formula & space group & theory & result \\
\hline
barium neptunium ruthenium oxide (Ba2NpRuO6) & Fm-3m & r2SCAN+U & modulus of the Np atomic spin moment with SO coupling 2.27 μB; modulus of the Ru atomic spin moment with SO coupling 1.04 μB; net μ_spin (SOC) 0.87 μB per formula unit \\
cobalt indium arsenide (CoInAs) & Pmn21 & r2SCAN & 3d-projected local density of states at the Fermi level per eV per cobalt atom 0.69; 5s-projected local density of states at the Fermi level per eV per indium atom 0.032; 5p-projected local density of states at the Fermi level per eV per indium atom 0.20; 4s-projected local density of states at the Fermi level per eV per arsenic atom 0.039; 4p-projected local density of states at the Fermi level per eV per arsenic atom 0.16 \\
calcium ruthenium nitride (Ca8Ru3N8) & C2/m & HSE06 & calculated electronic band gap 0.72 eV \\
CaNiF4 & C2/c & r2SCAN+U & Ni–F nearest-neighbor distance 1.96 Å; Ca–F nearest-neighbor distance 2.25 Å \\
Y4Bi3 & I-43d & r2SCAN+rVV10 & 4d-projected local density of states at the Fermi level per eV per yttrium atom 0.43; 6s-projected local density of states at the Fermi level per eV per bismuth atom 0.004; 6p-projected local density of states at the Fermi level per eV per bismuth atom 0.056 \\
Fe3 Ge2 Si1 Ti3 & P-62m & r2SCAN & resistivity × MFP, worst axis 38.7 ×10⁻¹⁶ Ω m² \\
PdPt5Zn6 intermetallic & P2/m & r2SCAN & real part ε_1 of the complex permittivity for 633 nm light -5.5; imaginary part of the dielectric constant at a wavelength of 633 nm 14 \\
Sc8RhGa2 intermetallic & C2/m & r2SCAN & enthalpy of formation -0.45 eV/atom \\
Sr8Bi2Sb3 & Cmmm & r2SCAN+rVV10 & net μ_spin (SOC) 0.66 μB per formula unit \\
RhIrPt2 & P4mm & r2SCAN & Rh–Ir nearest-neighbor distance 2.64 Å; nearest-neighbour spacing d(Pt–Pt) 2.74 Å \\
C3 O11 Tl4 U1 & C2/c & r2SCAN & ⟨q_Bader⟩(Tl) 0.84 e; ⟨q_Bader⟩(U) 3.01 e; ⟨q_Bader⟩(C) 2.33 e; ⟨q_Bader⟩(O) -1.22 e \\
Y11Rh4In9 intermetallic & Cmmm & r2SCAN & DOS at E_F 0.50 per eV per atom \\